MnP-type RhSi(011) slab with one Mo-for-Si substitution 1.4 Å from its Si-terminated surface, axis convention b < a < c
functional: rev-vdW-DF2
remark: a whole plane shifted sideways, so it may depend on the slab's size
h_Mo above the clean-surface top atomic plane: -1.44 Å
off-center displacement of Mo: 0.41 Å
shortest Mo–Rh distance: 2.45 Å
shortest Mo–Si distance: 2.66 Å
QTAIM charge of Mo: 0.89 e
max. host atom displacement: 0.50 Å

substitutional Mo at the Ni site 4.0 Å below the Ni/Si-terminated NiSi(111) surface, axis convention b < a < c
functional: rev-vdW-DF2
h_Mo above the clean-surface top atomic plane: -3.79 Å
off-center displacement of Mo: 0.25 Å
shortest Mo–Si distance: 2.37 Å
shortest Mo–Ni distance: 2.71 Å
QTAIM charge of Mo: 0.04 e
max. host atom displacement: 0.26 Å